an unsupported (001) thin film of β-phase (C2/m) Ga$_{2}$O$_{3}$ with a thickness of 6 cation layers (indexed on a 12.2 × 3.0 × 5.8 Å cell, bare) was studied in LDA on r²SCAN+rVV10 geometries (remark: not checked against measurements), where its surface energy (mean of both faces) equals 1.7 J m-2, its energy relative to the bulk β (C2/m) phase equals 328.8 meV per cation and its magnitude of the vacuum-level offset between the two faces equals 0.00 eV.

Within HSE06 on r²SCAN+rVV10 geometries, a substrate-free ZrO$_{2}$ film 8 cation layers thick, cut parallel to the ($\bar{1}$01) plane of the monoclinic P21/c crystal (with 1 × (O replaced by NH) on each face per 35 Å² cell) (remark: not checked against measurements) is found to have a surface energy (mean of both faces, relative to the crystal and free NH3 and H2O at 0 K) of 1.8 J m-2, an energy measured from bulk monoclinic (P21/c) and reservoirs of free NH$_{3}$ and H$_{2}$O at 0 K of 498.1 meV per cation and a reaction energy relative to the bare film per O replaced by NH, with NH$_{3}$ consumed and H$_{2}$O released (negative if favorable) of 0.967 eV.